| compound | symmetry | case | theory | remark | result |
|---|---|---|---|---|---|
| gas-phase reaction Al(CH3)Cl2 → AlCl2 + CH3 | - | - | a collision-limit estimate on CCSD(T)//PBE0-D3(BJ) with Lindemann falloff | not checked against measurements | log10 of an upper bound on the rate constant in s⁻¹ at 300 °C, in 100 Pa of N2 -14.1 |
| IGZO (ZnInGaO4) | R3m, rhombohedral | Rh on the In site | r²SCAN | - | nearest-neighbor Rh-O distance (charge state +2) 1.99 Å; off-centre displacement of the Rh atom at charge +2 0.01 Å; nearest-neighbor Rh-O distance (charge state +1) 2.02 Å; off-centre displacement of the Rh atom at charge +1 0.01 Å; nearest-neighbor Rh-O distance (charge state 0) 2.08 Å; off-centre displacement of the Rh atom at charge 0 0.02 Å |